Within r²SCAN, Y3Pd2Al4 intermetallic (C2/m) is found to have a lightness in the CIE L*a*b* color space of 79, a colour parameter a* of 0.00, a color parameter b* of 12 and a CIELAB chroma C* of 12.

LiScMgPt intermetallic (F-43m) was studied in r²SCAN, where its lightness in the CIE L*a*b* color space equals 77, its colour parameter a* equals -10, its color parameter b* equals 8 and its CIELAB chroma C* equals 13.

LaPd3Al2 intermetallic (Cmcm) was studied in r²SCAN, where its lightness in the CIE L*a*b* color space equals 79, its colour parameter a* equals 4, its color parameter b* equals 8 and its CIELAB chroma C* equals 9.

Within r²SCAN, Ca2Ir4Ga3Sn (P-4m2) is found to have a lightness in the CIE L*a*b* color space of 82, a colour parameter a* of -2, a color parameter b* of 4 and a CIELAB chroma C* of 4.